1. CaY2Se4 (space group Imma), (110) surface, 5.8 Å film: HSE06 hybrid DFT calculated minimum direct band gap 3.042 eV